DFT results

Pb₄SnS₃TeSe (space group Imm2, #44) | PET-OMat-S (machine-learned potential) | maximum zone-centre phonon frequency ω_max of the modelled cell 208.5 cm⁻¹
CsK2Au3Br6 (space group C2/m) | r²SCAN | maximum zone-centre phonon frequency ω_max of the modelled cell 246.4 cm⁻¹ | ΔH_mix relative to KAuBr₂ (R3̄m) and CsAuBr₂ (R3̄m) 1.950 meV per atom
Rb₂MnSnS₄ (space group I4̄2m, #121) | r²SCAN | maximum zone-centre phonon frequency ω_max of the modelled cell 358.3 cm⁻¹ | largest on-site spin moment 4.419 μB
C₂BiSbO₆ (space group R3m, #160) | LDA | maximum zone-centre phonon frequency ω_max of the modelled cell 1512 cm⁻¹
CrIrAu2 (space group P4/mmm) | MACE-MPA-0 (machine-learned potential) | maximum zone-centre phonon frequency ω_max of the modelled cell 207.5 cm⁻¹ | ΔH_mix relative to CrIr₃ (Pm3̄m) and CrAu₃ (Pm3̄m) 226.4 meV per atom
Si2TeS3 (space group Cm) | HSE06+D3 | maximum zone-centre phonon frequency ω_max of the modelled cell 601.6 cm⁻¹
V₂Rh₂ZnIn (space group P4mm, #99) | PBEsol | maximum zone-centre phonon frequency ω_max of the modelled cell 332.9 cm⁻¹ | ΔH_mix relative to VRhZn (P4/nmm) and VRhIn (P4/nmm) 47.11 meV per atom
Hg8S6TeSe (space group Pm) | r²SCAN | maximum zone-centre phonon frequency ω_max of the modelled cell 270.1 cm⁻¹ | ΔH_mix relative to Hg₄S₃Se (Pmn21) and Hg₄S₃Te (Pmn21) 1.643 meV per atom
rhombohedral FeF₃ (space group R3̄c, #167) | CHGNet 0.3.0 (machine-learned potential) (remark: not the ground state) | maximum zone-centre phonon frequency ω_max of the modelled cell 609.2 cm⁻¹
Bi₈PdRh₃ (space group C2/m, #12) | r²SCAN | maximum zone-centre phonon frequency ω_max of the modelled cell 125.0 cm⁻¹
MnIr₃ (space group P4/mmm, #123), (110) in-plane biaxial strain of +2.25% | PET-OMat-S (machine-learned potential) (remark: not the ground state) | maximum zone-centre phonon frequency ω_max of the modelled cell 223.4 cm⁻¹ | ΔE vs. the undeformed cell 23.58 meV per atom | ⟨σ∥⟩ (tension positive) 11.59 GPa
RhCu₄ (space group C2/m, #12) | PET-OMat-S (machine-learned potential) | maximum zone-centre phonon frequency ω_max of the modelled cell 254.8 cm⁻¹